Q: What does r2SCAN+rVV10 on rev-vdW-DF2 geometries give for an ordered monolayer of the phosphonic acid C10H6F17O3P (R-PO(OH)2 → RPO3* + H2, R = 1H,1H,2H,2H-perfluorodecyl) on bare (111)-oriented aluminum surface (coverage 2.9 molecules nm⁻², 1 per surface cell) (remark: not checked against measurements)?
A: The work function of the bare surface is 4.13 eV.

Task: estimate the r2SCAN+rVV10 on rev-vdW-DF2 geometries result for an ordered monolayer of the thiol C11H25NS (R-SH → RS* + ½ H2, R = 11-aminoundecyl) on bare (100)-oriented copper surface (coverage 3.94 molecules nm⁻², 1 per surface cell) (remark: not checked against measurements).
Answer: work function of the bare surface 4.69 eV